{"compound": "Zr₅SiSb₃", "space_group": "P6₃/mcm", "method": "r²SCAN", "Sb 5p orbital occupancy per atom": 3.5, "occupied Sb 5p band centre relative to E_F [eV]": -4.00}
{"compound": "Pt₈La₃Ge", "space_group": "R3m", "method": "r²SCAN", "Ge 4s orbital occupancy per atom": 1.6, "occupied Ge 4s band centre relative to E_F [eV]": -8.40, "Ge 4p orbital occupancy per atom": 2.6, "occupied Ge 4p band centre relative to E_F [eV]": -3.42}
{"compound": "CsKPoO3", "space_group": "P-3m1", "method": "r²SCAN", "Cs 5p orbital occupancy per atom": 5.9, "Cs 5p-band center vs. VBM (occupied states) [eV]": -6.77, "K 3p orbital occupancy per atom": 6.0, "K 3p-band center vs. VBM (occupied states) [eV]": -11.39, "Po 6p orbital occupancy per atom": 2.1, "Po 6p-band center vs. VBM (occupied states) [eV]": -3.01}
{"compound": "C₆H₁₄Mn₂N₂O₁₀P₂", "space_group": "P2₁/c", "method": "r2SCAN+rVV10", "C 2p orbital occupancy per atom": 2.3, "C 2p-band center vs. VBM (occupied states) [eV]": -6.87, "P 3p orbital occupancy per atom": 1.4, "P 3p-band center vs. VBM (occupied states) [eV]": -6.95, "O 2p orbital occupancy per atom": 4.9, "O 2p-band center vs. VBM (occupied states) [eV]": -4.63}
{"compound": "LaZr9O20", "space_group": "P1", "method": "r²SCAN", "La 5d orbital occupancy per atom": 1.2, "La 5d-band center vs. VBM (occupied states) [eV]": -2.77, "La 4f orbital occupancy per atom": 0.2, "La 4f-band center vs. VBM (occupied states) [eV]": -1.54, "Zr 4d orbital occupancy per atom": 1.7, "Zr 4d-band center vs. VBM (occupied states) [eV]": -3.17}
{"compound": "Zr₄HgS₈", "space_group": "R3̄m", "method": "r2SCAN+rVV10", "Hg 5d orbital occupancy per atom": 10, "Hg 5d-band center vs. VBM (occupied states) [eV]": -5.22, "Zr 4d orbital occupancy per atom": 2.6, "S 3p orbital occupancy per atom": 4.6, "S 3p-band center vs. VBM (occupied states) [eV]": -3.49}
{"compound": "Ga₁₂Co₆Ba", "space_group": "R3̄m", "method": "r²SCAN", "Ba 5p orbital occupancy per atom": 5.9, "occupied Ba 5p band centre relative to E_F [eV]": -13.63, "Co 3d orbital occupancy per atom": 8.0, "occupied Co 3d band centre relative to E_F [eV]": -1.62, "Ga 4s orbital occupancy per atom": 1.1, "occupied Ga 4s band centre relative to E_F [eV]": -6.38}
{"compound": "HfKSe₂F", "space_group": "P2₁/m", "method": "r2SCAN+rVV10", "K 3p orbital occupancy per atom": 6.0, "K 3p-band center vs. VBM (occupied states) [eV]": -12.96, "Hf 5d orbital occupancy per atom": 2.2, "Hf 5d-band center vs. VBM (occupied states) [eV]": -3.08, "Se 4p orbital occupancy per atom": 4.7, "Se 4p-band center vs. VBM (occupied states) [eV]": -1.85}
{"compound": "Al₆Fe₁₀B", "space_group": "P3̄1m", "method": "r²SCAN", "Fe 3d orbital occupancy per atom": 6.8, "occupied Fe 3d band centre relative to E_F [eV]": -2.82, "Al 3p orbital occupancy per atom": 2.6, "occupied Al 3p band centre relative to E_F [eV]": -3.80, "B 2p orbital occupancy per atom": 2.8, "occupied B 2p band centre relative to E_F [eV]": -4.22}
{"compound": "GaNbSi", "space_group": "Cmcm", "method": "r²SCAN", "Si 3p orbital occupancy per atom": 2.6, "occupied Si 3p band centre relative to E_F [eV]": -4.52}
{"compound": "schreibersite (triiron phosphide)", "method": "r²SCAN", "Fe 3d orbital occupancy per atom": 6.8, "occupied Fe 3d band centre relative to E_F [eV]": -2.83, "P 3p orbital occupancy per atom": 3.9, "occupied P 3p band centre relative to E_F [eV]": -5.92}
{"compound": "BeZn₃S₄", "space_group": "R3m", "method": "r²SCAN", "Zn 3d orbital occupancy per atom": 10, "Zn 3d-band center vs. VBM (occupied states) [eV]": -6.23, "S 3p orbital occupancy per atom": 5.1, "S 3p-band center vs. VBM (occupied states) [eV]": -2.77}
{"compound": "SnGaZn₂Pd₄", "space_group": "P4/mmm", "method": "r²SCAN", "Ga 4p orbital occupancy per atom": 2.5, "occupied Ga 4p band centre relative to E_F [eV]": -3.87, "Sn 5s orbital occupancy per atom": 1.4, "occupied Sn 5s band centre relative to E_F [eV]": -8.45, "Sn 5p orbital occupancy per atom": 3.1, "occupied Sn 5p band centre relative to E_F [eV]": -4.03}
{"compound": "ZnLa₂As₄", "space_group": "I4̄m2", "method": "r²SCAN", "La 5d orbital occupancy per atom": 2.1, "La 4f orbital occupancy per atom": 0.2, "occupied La 4f band centre relative to E_F [eV]": -1.31, "Zn 3d orbital occupancy per atom": 9.9, "occupied Zn 3d band centre relative to E_F [eV]": -6.99, "As 4s orbital occupancy per atom": 1.7}
{"compound": "CuAu4Al3", "space_group": "I4/mmm", "method": "r²SCAN", "Cu 3d orbital occupancy per atom": 9.8, "occupied Cu 3d band centre relative to E_F [eV]": -3.01, "Au 5d orbital occupancy per atom": 9.6, "occupied Au 5d band centre relative to E_F [eV]": -5.91, "Al 3p orbital occupancy per atom": 2.5, "occupied Al 3p band centre relative to E_F [eV]": -4.95}
{"compound": "CuFeAsO6", "space_group": "C2/c", "method": "r2SCAN+U", "Cu 3d orbital occupancy per atom": 9.1, "Cu 3d-band center vs. VBM (occupied states) [eV]": -3.31, "Fe 3d orbital occupancy per atom": 5.6, "Fe 3d-band center vs. VBM (occupied states) [eV]": -5.29, "As 4s orbital occupancy per atom": 0.6, "As 4s-band center vs. VBM (occupied states) [eV]": -9.30}
{"compound": "ordered Hg₀.₈Cd₀.₂Se", "space_group": "I4̄m2", "method": "r2SCAN+rVV10", "Hg 5d orbital occupancy per atom": 10, "occupied Hg 5d band centre relative to E_F [eV]": -6.59, "Cd 4d orbital occupancy per atom": 10, "occupied Cd 4d band centre relative to E_F [eV]": -8.25, "Se 4p orbital occupancy per atom": 5.0, "occupied Se 4p band centre relative to E_F [eV]": -2.48}
{"compound": "Al₄Ga₃MgCa₂", "space_group": "P4̄m2", "method": "r²SCAN", "Ga 4s orbital occupancy per atom": 1.1, "occupied Ga 4s band centre relative to E_F [eV]": -7.19, "Ga 4p orbital occupancy per atom": 2.7, "occupied Ga 4p band centre relative to E_F [eV]": -3.26, "Al 3p orbital occupancy per atom": 2.4, "occupied Al 3p band centre relative to E_F [eV]": -3.35}
{"compound": "Cd₂PCl₂", "space_group": "P2₁/c", "method": "r²SCAN", "Cd 4d orbital occupancy per atom": 10, "Cd 4d-band center vs. VBM (occupied states) [eV]": -8.36, "P 3p orbital occupancy per atom": 4.1, "P 3p-band center vs. VBM (occupied states) [eV]": -2.61, "Cl 3p orbital occupancy per atom": 5.7, "Cl 3p-band center vs. VBM (occupied states) [eV]": -3.47}
{"compound": "ordered Hf₀.₅Ti₀.₅In", "space_group": "P4/mmm", "method": "r²SCAN", "In 5p orbital occupancy per atom": 2.4, "occupied In 5p band centre relative to E_F [eV]": -3.23}
{"compound": "Re₂CaBa₂N₆", "space_group": "C2/m", "method": "r²SCAN", "Ba 5p orbital occupancy per atom": 6.0, "Ba 5p-band center vs. VBM (occupied states) [eV]": -11.68, "Re 5d orbital occupancy per atom": 4.7, "Re 5d-band center vs. VBM (occupied states) [eV]": -3.57, "N 2p orbital occupancy per atom": 4.2, "N 2p-band center vs. VBM (occupied states) [eV]": -1.98}
{"compound": "C₂₀H₁₆Cd₂N₁₀O₁₆", "space_group": "P1̄", "method": "r2SCAN+rVV10", "Cd 4d orbital occupancy per atom": 10, "Cd 4d-band center vs. VBM (occupied states) [eV]": -6.44, "C 2p orbital occupancy per atom": 2.5, "C 2p-band center vs. VBM (occupied states) [eV]": -5.37, "O 2p orbital occupancy per atom": 4.6, "O 2p-band center vs. VBM (occupied states) [eV]": -3.63}
{"compound": "CrPO₄F", "space_group": "P1̄", "method": "r2SCAN+U", "F 2p orbital occupancy per atom": 5.6, "F 2p-band center vs. VBM (occupied states) [eV]": -4.06}
{"compound": "Pd14CuAs", "space_group": "Amm2", "method": "r²SCAN", "As 4p orbital occupancy per atom": 3.2, "occupied As 4p band centre relative to E_F [eV]": -5.12}
{"compound": "Pd₃MnCa₂Sb₄", "space_group": "P4̄m2", "method": "r²SCAN", "Sb 5p orbital occupancy per atom": 3.9, "occupied Sb 5p band centre relative to E_F [eV]": -3.34}
{"compound": "Pd3AgTe", "space_group": "P21/m", "method": "r²SCAN", "Pd 4d orbital occupancy per atom": 9.4, "occupied Pd 4d band centre relative to E_F [eV]": -2.65, "Ag 4d orbital occupancy per atom": 9.9, "occupied Ag 4d band centre relative to E_F [eV]": -4.49, "Te 5s orbital occupancy per atom": 1.8, "occupied Te 5s band centre relative to E_F [eV]": -12.49}
{"compound": "TbS2", "space_group": "P21/c", "method": "r²SCAN", "Tb 5d orbital occupancy per atom": 1.9, "S 3p orbital occupancy per atom": 4.5, "S 3p-band center vs. VBM (occupied states) [eV]": -3.19}
{"compound": "AgBaTeCl", "space_group": "P4/nmm", "method": "r2SCAN+rVV10", "Ag 4d orbital occupancy per atom": 9.9, "Ag 4d-band center vs. VBM (occupied states) [eV]": -3.90, "Ba 5p orbital occupancy per atom": 6.0, "Ba 5p-band center vs. VBM (occupied states) [eV]": -12.94, "Te 5s orbital occupancy per atom": 1.8, "Te 5s-band center vs. VBM (occupied states) [eV]": -10.68}
{"compound": "Rb2CeNp2S6", "space_group": "C2/m", "method": "r2SCAN+rVV10", "Rb 4p orbital occupancy per atom": 6.0, "Rb 4p-band center vs. VBM (occupied states) [eV]": -11.33, "Ce 5d orbital occupancy per atom": 2.0, "Ce 4f orbital occupancy per atom": 1.1, "Ce 4f-band center vs. VBM (occupied states) [eV]": -0.89, "Np 6d orbital occupancy per atom": 2.0}
{"compound": "Cu₃Pd₂Eu", "space_group": "P6/mmm", "method": "r²SCAN", "Cu 3d orbital occupancy per atom": 9.8, "occupied Cu 3d band centre relative to E_F [eV]": -2.67}
{"compound": "NaTl3U2S6", "space_group": "C2/m", "method": "r2SCAN+rVV10", "Tl 6s orbital occupancy per atom": 1.9, "occupied Tl 6s band centre relative to E_F [eV]": -5.25, "Tl 6p orbital occupancy per atom": 0.9, "U 6d orbital occupancy per atom": 2.4, "U 5f orbital occupancy per atom": 2.9, "occupied U 5f band centre relative to E_F [eV]": -1.30}
{"compound": "arsenopyrite-type cobalt diantimonide", "method": "r²SCAN", "Co 3d orbital occupancy per atom": 8.0, "occupied Co 3d band centre relative to E_F [eV]": -1.82, "Sb 5s orbital occupancy per atom": 1.7, "occupied Sb 5s band centre relative to E_F [eV]": -9.48, "Sb 5p orbital occupancy per atom": 3.3, "occupied Sb 5p band centre relative to E_F [eV]": -3.38}